First-principles data

[r2SCAN meta-GGA] tetragonal Cu2ZrAl (P4/mmm, no. 123): D_calc = 6.80 g/cm³, energy relative to competing phases = 174 meV per atom, cohesive energy of the solid = 4.49 eV per atom, N(EF) = 0.54 per eV per atom